Computed values

r2SCAN meta-GGA gives tetragonal Ni$_3$Ir$_2$CoSi$_6$ in P4mm, #99 a mass density of 8.929 g/cm³, a mean nearest-neighbour distance of 2.331 angstrom, a lattice parameter along the a axis of 3.169 angstrom and a c of 14.59 angstrom.